A (110)-oriented surface of tetragonal Y3Zn2Ga intermetallic (space group #123) (d_slab = 9.9 Å) was studied in DFT-r2SCAN, where its D(E) averaged from about 0.2 eV below to about 0.2 eV above EF equals 0.971 states/eV per atom.
Mg3ZnGa4 (space group Immm) was studied in vdW-DF3-opt1, where its D(E) averaged from about 0.2 eV below to about 0.2 eV above EF equals 0.357 states/eV per atom.
Within MS0, a (100)-oriented surface of tetragonal FeCoPt intermetallic (space group #107) (d_slab = 4.0 Å) is found to have a D(E) averaged from about 0.2 eV below to about 0.2 eV above EF of 0.802 states/eV per atom, a spin polarisation in the vicinity of the Fermi level of -48.38 % and a maximum local spin moment of 3.137 μ_B.
A (101)-oriented surface of tetragonal tantalum nickel phosphide (Ta4NiP) (space group #124) (d_slab = 3.8 Å) was studied in DFT (LDA), where its D(E) averaged from about 0.2 eV below to about 0.2 eV above EF equals 0.919 states/eV per atom.
Within DFT-PBEsol, a (10-10)-oriented surface of hexagonal La2RuIr3 intermetallic (space group #194) (d_slab = 9.4 Å) is found to have a D(E) averaged from about 0.2 eV below to about 0.2 eV above EF of 0.917 states/eV per atom.
Within AM05, a (10-10)-oriented surface of hexagonal SrLa2Cu6 intermetallic (space group #191) (d_slab = 12.8 Å) is found to have a D(E) averaged from about 0.2 eV below to about 0.2 eV above EF of 0.732 states/eV per atom.
a (110)-oriented tetragonal ordered ScIn0.8Ga0.2 surface (space group #123) (d_slab = 9.0 Å) was studied in DFT-r2SCAN, where its D(E) averaged from about 0.2 eV below to about 0.2 eV above EF equals 0.776 states/eV per atom.
Within DFT-r2SCAN, a (10-10)-oriented surface of hexagonal yttrium gold aluminum germanide (Y3AuAl3Ge2) (space group #189) (d_slab = 12.1 Å) (remark: doubtful) is found to have a D(E) averaged from about 0.2 eV below to about 0.2 eV above EF of 0.440 states/eV per atom.